First-principles data

crystal & space group & system & functional & remark & isotropic part of the ¹³⁹La hyperfine tensor [MHz] & axial component T of the ¹³⁹La A-tensor (A∥ = a_iso + 2T) [MHz] \\
\hline
hexagonal La2O3 & P-3m1 & Al on La's site, charge +1, spin 1/2, about Cs symmetry, nucleus: La with 7 O at 2.32 to 2.67 Å, 2.67 Å from the atom with the most spin & r²SCAN on HSE06 geometries & the isotropic part lacks core polarization & 6.13 & 29.0 \\